Computed values

Within transition-state theory on r2SCAN+rVV10, bis(ethylcyclopentadienyl)ruthenium adsorbed on a full inhibitor layer of 1,2,4-triazole (bound by triazole + OH* → C2H2N3* + H2O; 3.4 per nm²), less one molecule per cell, on non-crystalline SiO2 with 4.1 surface OH groups per square nanometer (1.45 nm² supercell, gas pressure 10 Pa) (remark: not checked against measurements; one patch of a glass that a learned potential made; the slab has a lower form; with estimated vibrations) is found to have a log₁₀ of the equilibrium fractional surface coverage of the undissociated molecule at 250 °C, reactions excluded of -6.6.